* Si$_{0.85}$Ta$_{0.15}$O$_{x}$N$_{y}$ glass (N/(N+O) = 0.26): a learned potential density ρ 3.322 g/cm³, atomic density 71.439 atoms/nm³, mean cation coordination number 4.134
* Ta$_{0.8}$Pb$_{0.2}$O$_{2.2}$ glass: r²SCAN+rVV10 (remark: a learned potential made the glass) average Born effective charge of O -2.46 e, average Born effective charge of Pb 3.27 e, average Born effective charge of Ta 5.94 e
* amorphous Al58Bi42 oxide: r²SCAN+rVV10 (remark: a learned potential made the glass) density ρ 6.124 g/cm³, Young's modulus 85.700 GPa, mean cation coordination number 4.746, mean bond distance 2.038 Å, energy of formation ΔE$_{f}$ -2.419 eV per atom
* As$_{26}$Ge$_{44}$Se$_{20}$Te$_{10}$ glass: r²SCAN+rVV10 (remark: a learned potential made the glass) isochoric specific heat capacity from harmonic phonons at 100 K 0.214 kJ/(kg K), isochoric specific heat capacity from harmonic phonons at 150 K 0.258 kJ/(kg K), isochoric specific heat capacity from harmonic phonons at 200 K 0.279 kJ/(kg K), isochoric specific heat capacity from harmonic phonons at 250 K 0.290 kJ/(kg K), isochoric specific heat capacity from harmonic phonons at room temperature 0.296 kJ/(kg K), isochoric specific heat capacity from harmonic phonons at 400 K 0.303 kJ/(kg K)
* Al$_{0.62}$Si$_{0.38}$O$_{x}$N$_{y}$ glass (N/(N+O) = 0.43): r²SCAN+rVV10 (remark: a learned potential made the glass) ion-clamped dielectric constant 3.26, static dielectric constant 8.51
* amorphous Fe55P24Co21: DFT (r2SCAN) (remark: a learned potential made the glass) density ρ 7.305 g/cm³, CN_avg 12.17, mean bond distance 2.539 Å, energy of formation ΔE$_{f}$ -0.162 eV per atom
* ZnO-Ga$_{2}$O$_{3}$-In$_{2}$O$_{3}$-Al$_{2}$O$_{3}$ glass (22.6 mol% Ga$_{2}$O$_{3}$, 17.3 mol% In$_{2}$O$_{3}$ and 10.5 mol% Al$_{2}$O$_{3}$, balance ZnO): r²SCAN+rVV10 (remark: a learned potential made the glass; this method failed its lab check; its conductivities tend to be low) Allen–Feldman κ at 600 K 0.843 W m⁻¹ K⁻¹
* Al$_{2}$O$_{3}$-B$_{2}$O$_{3}$-MgO glass (33.6 mol% Al$_{2}$O$_{3}$ and 30.3 mol% B$_{2}$O$_{3}$, balance MgO): r²SCAN+rVV10 (remark: a learned potential made the glass; this method failed its lab check; its conductivities tend to be low) harmonic Allen-Feldman heat conductivity at room temperature 1.05 W m⁻¹ K⁻¹, thermal diffusivity κ/(ρc) at room temperature 0.462 mm²/s
* Al$_{0.64}$La$_{0.18}$Y$_{0.18}$O$_{1.5}$ glass: r²SCAN+rVV10 (remark: a learned potential made the glass) density ρ 4.27 g/cm³
* amorphous Ta77Ti16Nb7 oxide: r²SCAN+rVV10 (remark: a learned potential made the glass) average Born effective charge of Nb 6.05 e, average Born effective charge of O -2.56 e, average Born effective charge of Ta 6.43 e, average Born effective charge of Ti 5.22 e
* N$_{24}$O$_{8}$Si$_{68}$ glass (ρ = 2.502 g/cm³): r²SCAN+rVV10 (remark: a learned potential made the glass) pressure (p) -1.5 GPa
* amorphous Sb25Si20Ge13Se42: r²SCAN+rVV10 (remark: a learned potential made the glass) isochoric specific heat capacity from harmonic phonons at 100 K 0.203 kJ/(kg K), isochoric specific heat capacity from harmonic phonons at 150 K 0.245 kJ/(kg K), isochoric specific heat capacity from harmonic phonons at 200 K 0.269 kJ/(kg K), isochoric specific heat capacity from harmonic phonons at 250 K 0.284 kJ/(kg K), isochoric specific heat capacity from harmonic phonons at room temperature 0.292 kJ/(kg K), isochoric specific heat capacity from harmonic phonons at 400 K 0.302 kJ/(kg K)
* Al$_{0.7}$Si$_{0.3}$O$_{x}$N$_{y}$ glass (N/(N+O) = 0.17): DFT (r2SCAN) (remark: a learned potential made the glass) static dielectric constant 8.843
* Si–N–H glass (30 at.% Si, 30 at.% N and 40 at.% H, ρ = 2.188 g/cm³): r²SCAN+rVV10 (remark: a learned potential made the glass; this method failed its lab check; its conductivities tend to be low) Allen–Feldman κ at 600 K 0.945 W m⁻¹ K⁻¹
* TiO$_{2}$-Bi$_{2}$O$_{3}$ glass (29.9 mol% Bi$_{2}$O$_{3}$, balance TiO$_{2}$): r²SCAN+rVV10 (remark: a learned potential made the glass) isochoric specific heat capacity from harmonic phonons at 500 K 0.416 kJ/(kg K), isochoric specific heat capacity from harmonic phonons at 600 K 0.429 kJ/(kg K)
* Si$_{0.53}$H$_{0.47}$ glass (ρ = 1.778 g/cm³): r²SCAN with HSE06's shift (remark: a learned potential made the glass; this method failed a lab check: refractive index) RI at 633 nm 2.907